crystal & space group & case & theory & remark & result \\
\hline
reaction Al(iPr-amd)(CH3)2* → Al(iPr-amd)(CH3)* + CH3* on Al/Cu-terminated θ-CuAl2(101) & - & iPr-amd: N,N'-diisopropylacetamidinate & harmonic transition-state theory on rev-vdW-DF2 & this method missed its lab check on barriers; an earlier saddle may be higher; no saddle was found on the path & decadic logarithm of the forward rate coefficient in s⁻¹ at 200 °C 9.9; decadic logarithm of the forward rate coefficient in s⁻¹ at 300 °C 10.6; decadic logarithm of the forward rate coefficient in s⁻¹ at 400 °C 11.0; log10(k$_{rev}$/s⁻¹) at 300 °C, per site at unit coverages 5.1; log10 of the reactive sticking probability at 300 °C -1.5 \\
monoclinic ZrO$_{2}$ & P2$_{1}$/c & Y–Si defect pair (Y$_\text{Zr}$–Si$_\text{Zr}$), charge -1, atom: O with 1 Si at 1.64 Å, 1 Zr at 2.25 Å and 1 Y at 2.35 Å, 1.6 Å from the defect & r2SCAN ΔSCF & such values missed their lab check & oxygen 1s core-electron binding energy minus its value at the same site in the defect-free lattice 0.51 eV; O 1s core-level binding energy shift relative to the average over O sites in the perfect crystal 0.28 eV; O 1s initial-state CLS vs. the equivalent site in defect-free bulk -0.01 eV; final-state contribution to the O 1s core-level shift relative to the same site in the perfect crystal 0.52 eV \\
tetragonal polymorph of Hf$_{0.5}$Zr$_{0.5}$O$_{2}$ (P42/nmc) with 9.38% of its cation sites taken by La and 9.38% by P & - & fully relaxed, single Hf$_{13}$Zr$_{13}$La$_{3}$P$_{3}$O$_{64}$ SQS & r2SCAN+rVV10 & not checked against measurements; the tetragonal cell is distorted, and is tetragonal only on average & average high-frequency dielectric constant ε$_{∞}$ 4.65 \\
Si1 Ti1 & Pnma & Y replacing Ti (Y$_\text{Ti}$), rich limits from the elemental reference phases or the onset of spontaneous vacancy formation, neglecting secondary compound phases & r²SCAN & not checked against measurements & solution energy of Y under Ti-rich conditions, relative to bulk Y 1.21 eV; solution energy of Y under Si-rich conditions, relative to bulk Y -0.40 eV \\